First-principles data

formula	system	theory	remark	quadrupole coupling C_Q of ⁶⁷Zn [MHz]	field-gradient asymmetry η
reduced-density amorphous InGaZnO$_4$ (ρ = 5.53 g cm⁻³)	Zn atom (neighbours O at 1.93, 1.94 and 2.07 Å; H at 1.76 Å; nearest metal In at 2.84 Å; 1.76 Å from the defect) at interstitial H (charge -1; as H on metal; nearest metals Zn at 1.8 Å, In at 1.9 Å, Zn at 2.5 Å, Ga at 2.8 Å and In at 3.1 Å)	HSE06 on r2SCAN geometries	such values missed their lab check; a learned potential made the glass; usually not the lowest form at this charge	-32.3	0.47